Simulation summary

LAK on r2SCAN geometries predicts that a Ga atom (bonded to 4 O at 1.83 to 1.88 Å) (the higher in coupling of 2 such) in Ga<sub>2</sub>O<sub>3</sub> (amorphous) (defect-free quenched configuration #6) (remark: such values missed their lab check; a learned potential made the glass) has a ⁷¹Ga quadrupole coupling C_Q (eQV_zz/h) of 10.4 MHz. HSE06 on r2SCAN geometries gives a Ga atom (bonded to 5 O; 3.66 Å from the defect) at an O vacancy (charge 0; the missing O was bonded to 3 Ga; nearest metals Ga at 1.5 Å, Ga at 1.5 Å, Ga at 3.4 Å, Ga at 3.7 Å and Ga at 3.7 Å) in amorphous In-Ga-O with In:Ga = 1:5 (remark: such values missed their lab check; a learned potential made the glass; includes a lasting rearrangement of the glass; the sign means little, as η is near 1) a ⁷¹Ga quadrupole coupling C_Q (eQV_zz/h) of 20.2 MHz. LAK on r2SCAN geometries gives a Ga atom (bonded to 4 O; to 5 O without the defect; 2.54 Å from the defect) at interstitial H (charge -1; as a hydroxyl; nearest metals Ga at 2.4 Å, Ga at 2.5 Å, Ga at 2.6 Å, Ga at 3.1 Å and Ga at 3.2 Å) in amorphous Ga-Zn-O with Ga:Zn = 5:1 (remark: such values missed their lab check; a learned potential made the glass; metals trap two of the electrons; includes a lasting rearrangement of the glass) a ⁷¹Ga quadrupole coupling C_Q (eQV_zz/h) of 25.5 MHz.